First-principles data

Task: estimate the r²SCAN+rVV10 result for one H2O molecule in TiSi2O6 (amorphous) (at one cell's bottleneck, in a ring of 1 Ti, 5 Si and 6 O atoms, centred 1.7 Å from the nearest atom of the undisturbed glass, closest contact H to O 1.68 Å, at the transition state) (remark: a learned potential made the glass).
Answer: 7th largest harmonic wavenumber of the guest species with the host immobilized 360 cm^-1 and 8th largest harmonic wavenumber of the guest species with the host immobilized 300 cm^-1

Q: What does r²SCAN+rVV10 give for one Ar atom in CaMgSi2O6 (amorphous) (lowest-energy interstitial site of one cell, centre 2.42 Å from the nearest pristine host atom, shortest contact with the host Ar···O 2.70 Å, static configuration) (remark: a learned potential made the glass)?
A: The highest harmonic eigenfrequency of the guest with the glass immobilised is 190 cm^-1, the harmonic vibrational frequency of the guest's 2nd highest mode with the glass atoms frozen is 170 cm^-1 and the 3rd largest harmonic wavenumber of the guest species with the host immobilized is 110 cm^-1.

Task: estimate the r²SCAN+rVV10 result for one NH3 molecule in amorphous As2Se3 (at one cell's lowest site, centred 2.2 Å from the nearest atom of the undisturbed glass, closest contact N to As 2.38 Å, at rest) (remark: a learned potential made the glass; counted from a lower form of the glass).
Answer: 7th largest harmonic wavenumber of the guest species with the host immobilized 520 cm^-1, 8th largest harmonic wavenumber of the guest species with the host immobilized 480 cm^-1, 9th largest harmonic wavenumber of the guest species with the host immobilized 220 cm^-1, 10th largest harmonic wavenumber of the guest species with the host immobilized 200 cm^-1, 11th largest harmonic wavenumber of the guest species with the host immobilized 150 cm^-1 and 12th largest harmonic wavenumber of the guest species with the host immobilized 120 cm^-1

Q: What does r²SCAN+rVV10 give for one H2O molecule in La2Si2O7 (amorphous) (lowest-energy interstitial site of one cell, centre 2 Å from the nearest pristine host atom, shortest contact with the host H···O 1.51 Å, static configuration) (remark: a learned potential made the glass; bonds of the glass change; for the intact gas, which may also react with the glass)?
A: The 7th largest harmonic wavenumber of the guest species with the host immobilized is 350 cm^-1, the 8th largest harmonic wavenumber of the guest species with the host immobilized is 230 cm^-1 and the 9th largest harmonic wavenumber of the guest species with the host immobilized is 160 cm^-1.

Q: What does r²SCAN+rVV10 give for one H2O molecule in Na2Si2O5 (amorphous) (lowest-energy interstitial site of one cell, centre 2.28 Å from the nearest pristine host atom, shortest contact with the host H···O 1.58 Å, static configuration) (remark: a learned potential made the glass; bonds of the glass change; for the intact gas, which may also react with the glass)?
A: The highest harmonic eigenfrequency of the guest with the glass immobilised is 3210 cm^-1, the harmonic vibrational frequency of the guest's 2nd highest mode with the glass atoms frozen is 2940 cm^-1, the 3rd largest harmonic wavenumber of the guest species with the host immobilized is 1690 cm^-1, the 4th largest harmonic wavenumber of the guest species with the host immobilized is 1080 cm^-1, the 5th largest harmonic wavenumber of the guest species with the host immobilized is 880 cm^-1 and the 6th largest harmonic wavenumber of the guest species with the host immobilized is 690 cm^-1.

Task: estimate the r²SCAN+rVV10 result for one NH3 molecule in GeO2 (amorphous) (at one cell's bottleneck, in a ring of 11 Ge and 11 O atoms, centred 1.67 Å from the nearest atom of the undisturbed glass, closest contact H to O 2.16 Å, at the transition state) (remark: a learned potential made the glass; a lower path may be missing).
Answer: 7th largest harmonic wavenumber of the guest species with the host immobilized 440 cm^-1, 8th largest harmonic wavenumber of the guest species with the host immobilized 400 cm^-1, 9th largest harmonic wavenumber of the guest species with the host immobilized 260 cm^-1, 10th largest harmonic wavenumber of the guest species with the host immobilized 180 cm^-1 and 11th largest harmonic wavenumber of the guest species with the host immobilized 160 cm^-1

Q: What does r²SCAN+rVV10 give for one NO molecule in organosilicate glass (SiCOH) with one methyl group to each Si (modelled as Si22C22O33H66) (at one cell's lowest site, centred 2.72 Å from the nearest atom of the undisturbed glass, closest contact O to H 2.57 Å, at rest) (remark: the glass is a bond-switching model; the search can miss sites where the gas takes an electron or reacts)?
A: The highest harmonic eigenfrequency of the guest with the glass immobilised is 1970 cm^-1, the harmonic vibrational frequency of the guest's 2nd highest mode with the glass atoms frozen is 150 cm^-1, the 3rd largest harmonic wavenumber of the guest species with the host immobilized is 90 cm^-1, the 4th largest harmonic wavenumber of the guest species with the host immobilized is 80 cm^-1, the 5th largest harmonic wavenumber of the guest species with the host immobilized is 70 cm^-1 and the 6th largest harmonic wavenumber of the guest species with the host immobilized is 50 cm^-1.

Task: estimate the r²SCAN+rVV10 result for one Ar atom in Zr2Al2O7 (amorphous) (at one cell's bottleneck, in a ring of 1 Al, 4 Zr and 5 O atoms, centred 1.73 Å from the nearest atom of the undisturbed glass, closest contact Ar to O 2.38 Å, at the transition state) (remark: a learned potential made the glass; bonds of the glass change; a lower path may be missing).
Answer: highest harmonic eigenfrequency of the guest with the glass immobilised 380 cm^-1 and harmonic vibrational frequency of the guest's 2nd highest mode with the glass atoms frozen 220 cm^-1